Compound  Case  Method  Remark  Result
Bi at the Mo/TiN coincidence phase boundary, (110) plane of Mo against the N-terminated (111) plane of TiN  substitution at the most compressed Mo site, coverage one solute per 0.98 nm², 14 and 13 surface cells matched, relative rotation 0.8°, TiN strained 0.2% and -2.7%  r2SCAN  not checked against measurements; an idealized interface, with no sites tried inside the TiN  segregation energy from a substitutional site in bulk Mo (negative if bound) 1.87 eV
Zr at the Mo(110)/Ru(0001) coincidence interface  Γ = 1/1.05 atoms/nm², 15:16 interface supercell, twisted by 24.7°, Ru lattice strained 3% and 0.9%  PBEsol  not checked against measurements; an idealized interface, with no sites tried inside the Ru  segregation energy from a substitutional site in bulk Mo (negative if bound) (most stable site) -0.36 eV
Pt at the Σ3 (111)[1-10] symmetric tilt grain boundary of bcc Mo  1 solute atom per 0.69 nm²  r2SCAN  this method missed its lab check  segregation energy from a substitutional site in bulk Mo (negative if bound) (most stable site) -1.47 eV
Ge at the coincidence interface of Mo(110) with O-terminated α-quartz SiO2(0001)  one solute atom per 1.19 nm², matched at 17:6 surface cells, rotated by 4.7°, SiO2 strained by -0.9% and -4.3%  r2SCAN  not checked against measurements; an idealized interface, with no sites tried inside the SiO2; the partner has distorted  segregation energy from a substitutional site in bulk Mo (negative if bound) (most stable site) -0.88 eV
Co at the coincidence interface of Mo(110) with two sheets of graphene  solute on the most open Mo site, interfacial coverage 1 atom / 1.12 nm², surface cells matched 16:22, rotation 6.2°, graphene strained -0.1% and -2.6%  r2SCAN+rVV10  not checked against measurements; an idealized interface, with no sites tried inside the graphene  segregation energy from a substitutional site in bulk Mo (negative if bound) -0.59 eV
Mo(110)/bcc-Ta(110) (coincidence interface, interfacial solute: Ni)  Γ = 1/0.63 atoms/nm², 9:8 interface supercell, twisted by 19.5°, Ta lattice strained 1.1% and 1.1%  PBEsol  not checked against measurements; an idealized interface, with no sites tried inside the Ta; an atom of the conductor has entered the other material  segregation energy from a substitutional site in bulk Mo (negative if bound) (most stable site) -1.21 eV